{"formula": "Ru6ZnSi", "sg": "P4/mmm, No. 123", "xc": "rMS-RPBEl", "volume [Å³ per atom]": 13.3}
{"formula": "ZrTaSi", "sg": "I4/mmm", "xc": "HSEsol", "electronic DOS in a window of about ±0.4 eV centered on the Fermi energy [states/eV per atom]": 0.391}
{"formula": "AlSc4InN6", "sg": "P3m1, No. 156", "xc": "PET-OMAD-S (machine-learned potential)", "heat of formation [eV per atom]": -1.55}
{"formula": "SnTi2CGe2", "sg": "I-4m2, No. 119", "xc": "PBEsol", "density ρ [g/cm^3]": 5.043, "average distance from each atom to its closest neighbor [Å]": 2.305, "cell length a [Å]": 3.743, "c lattice constant [Å]": 17.47, "mean Ti-site bond distance (CN = 2) [Å]": 2.015}
{"formula": "vacancy-ordered double perovskite Cs2ZrBr6", "sg": "Fm-3m", "xc": "N12", "remark": "without LO-TO splitting", "highest Γ-point phonon frequency [1/cm]": 217}
{"formula": "SeO2", "sg": "Ama2", "xc": "HSE06+BSE", "binding energy E_b of the lowest-energy direct exciton [eV]": 1.166, "excitation energy of the lowest-lying bright excitonic state [eV]": 4.170, "refractive index at 589 nm including excitonic effects": 2.181, "experiment": "SeO2 (P42/mbc): refractive index = 1.76 (at 589 nm)"}
{"formula": "Ba4Mg2CuAuSn4", "sg": "Imm2, No. 44", "xc": "r²SCAN+SOC", "electronic DOS in a window of about ±0.4 eV centered on the Fermi energy [states/eV per atom]": 0.674}
{"formula": "Ti3Au2NiInAl2", "sg": "Amm2", "xc": "LDA", "calculated VBM–CBM gap [eV]": 0.00}
{"formula": "TaNiCu4", "sg": "F-43m, No. 216", "xc": "HSE06", "calculated VBM–CBM gap [eV]": 0.00}
{"formula": "ordered Sn0.5Ge2.5Pb", "sg": "R3m, No. 160", "xc": "PET-MAD-S 1.6 (machine-learned potential)", "lowest optical-branch frequency at the BZ center (negative for an imaginary mode) [1/cm]": 29.42}
{"formula": "LiCu2BiS4", "sg": "I-42m, No. 121", "case": "-0.75% biaxial strain in the (001) plane", "xc": "PET-MAD-S 1.6 (machine-learned potential)", "volume [Å³ per atom]": 20.9}
{"formula": "L12 CrPt3", "sg": "Pm-3m", "case": "-1.5% biaxial strain in the (001) plane", "xc": "LAK", "total magnetic moment per atom [μB per atom]": 0.83, "experiment": "unstrained CrPt3 (Cu3Au type, Pm-3m): saturation moment per atom = 0.545 μB (0 K, ordered state)"}
{"formula": "Sr3AsP", "sg": "Pmmn, No. 59", "xc": "HSE06", "calculated VBM–CBM gap [eV]": 1.47}
{"formula": "NiSbAs", "sg": "P21/c", "case": "on the lattice of IrSbAs", "xc": "optB88-vdW", "calculated VBM–CBM gap [eV]": 0.00}
{"formula": "LiHfRhGe", "sg": "F-43m, No. 216", "xc": "PET-OMAD-S (machine-learned potential)", "lowest optical-branch frequency at the BZ center (negative for an imaginary mode) [1/cm]": 165.2, "Tr(κ_L)/3 at 300 K [W/mK]": 8.833, "direction-averaged lattice contribution to the thermal conductivity at 300 K with every element isotopically pure [W/mK]": 9.154}
{"formula": "ordered BiSBr0.5I0.25Cl0.25", "sg": "Fmm2, No. 42", "xc": "HSE06+D3", "average distance from Cl to its 2 nearest neighbors [Å]": 2.761}
{"formula": "CoInSn4", "sg": "P4/mmm, No. 123", "xc": "HSE06", "remark": "doubtful: it includes the strain energy of another functional's geometry", "heat of formation [eV per atom]": 0.20}
{"formula": "C54 TiGe2", "sg": "Fddd", "case": "-1% biaxial strain in the (001) plane", "xc": "PET-MAD-S 1.6 (machine-learned potential)", "total energy per atom referenced to zero strain [meV per atom]": 1.383, "mean biaxial stress (tension positive) [GPa]": -1.381}
{"formula": "Zr3Mo", "sg": "Cmmm, No. 65", "case": "on the lattice of Ta3Mo", "xc": "LDA", "electronic DOS in a window of about ±0.2 eV centered on the Fermi energy [states/eV per atom]": 1.056}
{"formula": "PbHgS2", "sg": "Pmn2_1, No. 31", "case": "at 1 GPa", "xc": "PBEsol", "remark": "without LO-TO splitting", "highest Γ-point phonon frequency [1/cm]": 263}
{"formula": "nickel metasilicate", "sg": "R-3, No. 148", "case": "on the lattice of NiGeO3", "xc": "HSE06", "largest atomic spin magnetic moment [μB]": 1.762}
{"formula": "Ti6IrPd", "sg": "I4/mmm, No. 139", "xc": "PBEsol", "volume [Å³ per atom]": 15.6}
{"formula": "BaAuAgSn2", "sg": "F222, No. 22", "xc": "PBEsol", "volume [Å³ per atom]": 25.9}
{"formula": "V3Mo3Si2", "sg": "R32, No. 155", "xc": "r²SCAN", "density ρ [g/cm^3]": 7.577, "average distance from each atom to its closest neighbor [Å]": 2.449, "cell length a [Å]": 6.753, "c lattice constant [Å]": 8.270, "mean Si-site bond distance (CN = 12) [Å]": 2.670}